Computed values

Compound & Space group & System & Method & Average DOS within approximately ±0.2 eV of the Fermi level [states/eV per atom] \\
\hline
tungsten molybdenum carbide (WMo2C3) & P-6m2 & (11-20) slab, 4.3 Å film & DFT-LDA & 0.706 \\